Calculated properties

Task: estimate the MACE-MPA-0 (machine-learned potential) result for Ag1 Rb1 S1 in P6̄m2, #187.
Answer: bulk modulus B 32 GPa

Q: What does BEEF-vdW give for NiWTe in P3m1?
A: The bulk modulus B is 95 GPa.

Task: estimate the PET-OMat-S (machine-learned potential) result for Al3 Fe2 Ga1 Rh6 in I4mm, #107.
Answer: bulk modulus B 185 GPa

Q: What does GGA-PBEsol give for Ba1 Ni3 Zn2 in P6/mmm, #191?
A: The bulk modulus B is 101 GPa.